With DFT-LDA, we obtain for a neutral Se-on-Ge antisite defect (Se_Ge) (next to 4 S, 1 Se and 1 Te) in Ge₆S₃Se₂Te [Cm] (36 atoms per supercell) a calculated largest energy gap near the Fermi level of 0.227 eV and a calculated E_gap (HOMO-LUMO) of 0.000 eV.
Calculations on a TiAu₄(101) slab [I4/m] (slab thickness = 10.1 Å) with SOGGA yield a DOS within ~0.2 eV of EF of 0.613 states/eV per atom.
With DFT-LDA, we obtain for a Pd dopant on a Mo site (Pd_Mo) in ZrMo₂O₈ [P3̄m1] (25% Pd-doped) a calculated E_gap (HOMO-LUMO) of 0.597 eV.
Calculations on a CaMnRhP₂(100) slab [I4̄m2] (slab thickness = 7.9 Å) with DFT-LDA (remark: doubtful) yield a WF of 4.19 eV.
Calculations on the (110) surface of Nb4Ru5Zn [P4/mmm] (8.9 Å film) with HSE yield a WF of 4.58 eV.
Calculations on a Ta₄Nb₅(100) slab [I4/mmm] (slab thickness = 4.9 Å) with r²SCAN yield a calculated band gap Eg of 0.00 eV.
Calculations on a Sc dopant on an Y site (Sc_Y) in YIrGa [Pnma] (1 out of 8) with GGA-PBEsol yield a DOS within ~0.4 eV of EF of 0.571 states/eV per atom.
With MACE-MPA-0 (machine-learned potential), we obtain for the neutral Yb vacancy (V_Yb) in YbMgGe [Pnma] (24-atom cell, chemical potentials of the pure elements) a defect formation energy of 2.67 eV.
With vdW-DF2, we obtain for Ba4Mg2RhCu [P-6m2] a DOS within ~0.4 eV of EF of 0.882 states/eV per atom.
Calculations on the (11-20) surface of CsO3Cl [R3m] (12.7 Å film) with r²SCAN yield an IP of 6.64 eV.
With HISS+SOC, we obtain for a Se dopant on an O site (Se_O) (site 2 of 3) in Bi₂Ge₂O₇ [C2/m] (1 out of 21) a calculated largest energy gap near the Fermi level of 3.378 eV and a calculated E_gap (HOMO-LUMO) of 3.378 eV.
With HSE06+D3(BJ), we obtain for a 2D sheet of HfNbS₂Te₂ [P2/m] (2 ML) a WF of 4.78 eV.
Calculations on the neutral Sn vacancy (V_Sn) (10-fold site) in Yb₅Sn₃ [I4/mcm] (32 atoms per supercell) with r²SCAN yield a mean outward displacement of first-shell atoms from the defect site of 0.084 angstrom and a displacement d_max of the most displaced host atom of 0.238 angstrom.
With r²SCAN, we obtain for Sc₆ZnBi₂ [P6̄2m] a DOS within ~0.2 eV of EF of 1.212 states/eV per atom.
With DD-r2SCANH, we obtain for Ca₃Y₃P₃Te₂S [Cm] a calculated band gap Eg of 1.49 eV.
With HSE, we obtain for a KAsSeO₆(112̄0) slab [P312] (slab thickness = 9.7 Å) a surface energy of 0.47 J/m2.
Calculations on the neutral Ag vacancy (V_Ag) in CaAgF₄ [C2/c] (24-atom cell, chemical potentials of the pure elements) with AM05 (remark: doubtful: it includes the strain energy of another functional's geometry) yield a defect formation energy of 1.79 eV.
Calculations on the neutral O vacancy (V_O) in BaLaO [P4/nmm] (24 atoms per supercell) with GGA-PBEsol (remark: doubtful: it relaxed to a cell whose proportions differ from the given one's by over 8%) yield a DOS within ~0.4 eV of EF of 1.291 states/eV per atom.
With GGA-PBEsol, we obtain for Ga substituting for Au (next to 2 Au and 10 Cu) in Au3Cu13 [Amm2] (1 in 6) a DOS within ~0.4 eV of EF of 0.291 states/eV per atom.
With HSE06+D3, we obtain for a 2D sheet of Sn₅S₂Se₈ [C2/m] (layer count 1) an E_vac − E_CBM of 4.99 eV.
With r²SCAN, we obtain for Ti₄CrN₅ [R3̄m] a DOS within ~0.4 eV of EF of 0.371 states/eV per atom, a spin polarisation in the vicinity of the Fermi level of -7.97 % and a maximum local spin moment of 2.479 Bohr magnetons.
Calculations on Bi₂S₂Te [R3̄m] with optB86b-vdW (remark: doubtful) yield a direction-averaged hole mass mh (harmonic mean) of 2.010 m_e.
With OFR2, we obtain for Co6Al5CdSi3 [P31m] (far pair) (remark: doubtful: it includes the strain energy of another functional's geometry) a pair interaction energy E_int (negative values indicate attraction) of -0.012 eV.
With GGA-PBEsol, we obtain for a MgCd₂S₃(010) slab [Cmc2₁] (slab thickness = 7.1 Å) a surface energy of 0.44 J/m2.
With PET-OMat-S (machine-learned potential), we obtain for Sc2TaC2 [C2/c] a cell volume per atom of 14.8 Å³/atom.
Calculations on Zr2Co2Ni [Immm] with SOGGA yield a DOS within ~0.4 eV of EF of 1.173 states/eV per atom.
Calculations on a BaFe₂Si₂(101) slab [I4/mmm] (slab thickness = 7.6 Å) with HISS yield a WF of 3.37 eV.
With GGA-PBEsol, we obtain for a Ti dopant on an In site (Ti_In) (next to 3 As and 1 P) in In₄Ga₃P₃As₄ [Cm] (1 out of 12) (remark: doubtful: the moment doesn't fit the electron count, so bands are partly filled on this k-mesh) a net magnetic moment of the simulation cell (spin only) of 0.778 Bohr magnetons and a maximum local spin moment of 0.537 Bohr magnetons.
With r2SCAN+D3(BJ)-ATM, we obtain for an YPd₂Ga(100) slab [Pnma] (slab thickness = 3.6 Å) a WF of 4.17 eV.
Calculations on a CuIrS₂(112̄0) slab [R3̄m] (slab thickness = 14.3 Å) with optB86b-vdW yield an IP of 5.35 eV.
With HSE, we obtain for a UCu₂P₂(112̄0) slab [P3̄m1] (slab thickness = 3.8 Å) (remark: doubtful) an E_vac − E_CBM of 3.23 eV.
Calculations on an Au dopant on a Pd site (Au_Pd) in Hf₂FePdCu₂Al₂ [Pmm2] (1 out of 4) with r2SCAN+rVV10 (remark: doubtful: it includes the strain energy of another functional's geometry) yield a substitution energy E_sub of 0.52 eV.